Computed values

Crystal & Symmetry & System & Method & Remark & Result \\
\hline
clean (100)-oriented TiN surface & - & hexafluoroacetylacetone (enol) adsorbed, 1.16 nm² cell & transition-state theory on rev-vdW-DF2//r2SCAN+rVV10 & not checked against measurements & Arrhenius activation energy of molecular desorption (250 °C) 2.65 eV; log10 of the rate constant of molecular desorption in s⁻¹ (150 °C) -12.3; log10 of the rate constant of molecular desorption in s⁻¹ (250 °C) -6.2; log10 of the rate constant of molecular desorption in s⁻¹ (350 °C) -2.2; log10 of the rate constant of molecular desorption in s⁻¹ (450 °C) 0.8 \\
Al3Sc & Pm-3m & Cr on Sc's site & PBEsol + defect scattering theory & not checked against measurements & residual resistivity in the dilute limit 14.0 μΩ cm per at.% \\
methylated amorphous SiO2 (a model of SiOCH), with 2.8 Si-CH3 and 1.4 OH per nm² & - & full inhibitor layer of chlorotrimethylsilane (bound by SiMe3Cl + H* → SiC3H9* + HCl), 1.45 nm² cell, 0.7 molecules per nm² & r2SCAN+rVV10 & another form might fill its gaps; one patch of a glass that a learned potential made; the slab may have a lower form; this layer may not form & highest occupied level of the slab (relative to vacuum) -7.04 eV; lowest unoccupied level of the slab (relative to vacuum) -1.19 eV \\
clean Rh(100) surface after uptake of 13.9 O atoms/nm² & - & 1.15 nm² cell & r2SCAN+rVV10 & a rebuilt layer, which a real surface needn't reach; its electronic state is in doubt & mean Bader charge before the modification (surface Rh bonded to 3 O of the added atoms) -0.04 e; mean Bader charge after the modification (surface Rh bonded to 3 O of the added atoms) 0.77 e; mean length of the intact back bonds to Rh before the modification (surface Rh bonded to 3 O of the added atoms) 2.654 Å; mean length of the intact back bonds to Rh after the modification (surface Rh bonded to 3 O of the added atoms) 2.797 Å \\
the transition state of the gas-phase ligand exchange WF6 + SiCl4 → WClF5 + SiCl3F & - & singlet path & ωB97X-D3(BJ) & - & W-F distance (breaking bond) 2.17 Å; W-F Mayer bond order (breaking bond) 0.37; Si-Cl distance (breaking bond) 2.33 Å; Si-Cl Mayer bond order (breaking bond) 0.65; W-Cl distance (forming bond) 2.50 Å; W-Cl Mayer bond order (forming bond) 0.65 \\
the reaction Mo(CH3)Cl3* + H* → MoCl3* + CH4* on Mo(110) & - & - & harmonic transition-state theory on RPBE//rev-vdW-DF2 & probably too high; only an estimate, as no saddle converged; further bonds break past the saddle & log10 of the backward rate constant in s⁻¹ (300 °C, per site at unit coverages) 3.4 \\
a-In–Ga–Zn–O with cation ratio In:Ga:Zn = 2:1:1 & - & In atom (bonded to 6 O at 2.03 to 2.22 Å), defect-free, quenched sample 3 & r2SCAN meta-GGA & such values missed their lab check, which had only other elements; a learned potential made the glass & quadrupole coupling C_Q of ¹¹⁵In -118 MHz; field-gradient asymmetry η 0.65 \\
OH-terminated amorphous Ta$_{2}$O$_{5}$ (4.7 OH nm⁻²) & - & reaction O-H* + Ru(dmpd)2 → O-Ru(dmpd)* + Hdmpd (Ru(dmpd)2 = bis(2,4-dimethylpentadienyl)ruthenium), 1.27 nm² cell, gas at 10 Pa & transition-state theory on optB88-vdW//r2SCAN+rVV10 & r2SCAN+rVV10 missed its lab check on sticking probabilities; a higher saddle may lie on the way; an upper limit; one patch of a glass that a learned potential made; the slab has a lower form & Arrhenius activation energy of the reaction from the adsorbed state (250 °C) 0.35 eV; log10 of the rate constant of the reaction from the adsorbed state in s⁻¹ (250 °C) 9.2; log10 of the reaction probability per collision (250 °C) 0.0 \\
zircon (ZrSiO$_{4}$) & - & Na in an interstitial position ($\mathrm{Na_{i}}$) & r2SCAN meta-GGA & - & distance from the Na atom to its nearest neighbour, O (charge +1) 2.02 Å; distance from the Na atom to its nearest neighbour, O (charge 0) 2.03 Å \\
a-In–Ga–Zn–O with cation ratio In:Ga:Zn = 5:1:3 & - & O atom (bonded to 3 In and 1 Zn; 2.73 Å from the defect) at an O vacancy holding two H (charge +2; as one H on metal and a hydroxyl; the missing O was bonded to 3 In and 1 Zn; nearest metals In at 2.1 Å, In at 2.1 Å, In at 2.6 Å, Zn at 2.7 Å and In at 3.6 Å) & r2SCAN meta-GGA & such values missed their lab check; a learned potential made the glass; includes a lasting rearrangement of the glass & quadrupole coupling C_Q of ¹⁷O 3.61 MHz; field-gradient asymmetry η 0.70 \\
InGaZnO$_{4}$ (amorphous, low density, 5.53 g/cm³) & - & Zn atom (bonded to 4 O; 3.67 Å from the defect) at an O vacancy (charge +2; the missing O was bonded to 2 In and 1 Zn; nearest metals In at 2.2 Å, In at 2.4 Å, Zn at 2.6 Å, Zn at 3.7 Å and Zn at 3.7 Å) & HSE06 on r2SCAN geometries & such values missed their lab check; a learned potential made the glass & quadrupole coupling C_Q of ⁶⁷Zn -22.0 MHz \\
Si(111), with one Cl on each top Si atom & - & etch step F(g) → F (on its neighbour Si), with the surface's Si-Si parted (the first reaction of F• near the Si-Si back bond of (*Si)2SiCl2; once the site has reacted with 1 Cl2), 1.15 nm² cell & r2SCAN+rVV10 & an adsorbed atom starts beneath the surface; includes the strain of a crowded layer & zero-point correction to the reaction energy (from the separated reactants to the product) 0.06 eV \\
O⁻ formation via the gas-phase ion-pair process BiO + e → O⁻ + Bi⁺ + e & - & - & B2GP-PLYP-D3(BJ)//ωB97X-D3(BJ) & not checked against measurements; an atom's spin-orbit lowering may be too small & thermochemical threshold energy at 0 K 9.63 eV \\
free pair of neutral neon and bismuth atoms & - & lowest electronic state found, relative to the separate atoms & scalar-relativistic r2SCAN & not checked against measurements; lacks spin-orbit coupling, which matters here & interaction energy (1.5 Å apart) 13.37 eV; interaction energy (1.6 Å apart) 9.213 eV; interaction energy (1.8 Å apart) 4.773 eV; interaction energy (2 Å apart) 2.800 eV; interaction energy (2.2 Å apart) 1.512 eV; interaction energy (2.4 Å apart) 0.813 eV \\
AlH3(N(CH3)3) adsorbed on Al-terminated θ-CuAl2(001) precovered with 2.2 acac per nm² & - & 1.83 nm² cell, acac: acetylacetonate & rev-vdW-DF2 & this method missed its lab check on clean surfaces; the surface itself rearranges; the layer rearranges into a higher form than its reference, and a lower one may exist; the layer has a lower arrangement that the search missed & adsorption energy (negative if bound) -1.36 eV \\
gas-phase reaction Si(CH3)3(NHSi(CH3)3) + Si(OH)(NH2)3 → Si(CH3)3(OSi(NH2)3) + Si(CH3)3(NH2) & - & second reactant: a molecular model of a silanol on nitride; surface modeled: silicon nitride & r2SCAN-D4//ωB97X-D3(BJ) & not checked against measurements & activation enthalpy at 298 K (from separated reactants, singlet path) 80.0 kJ/mol \\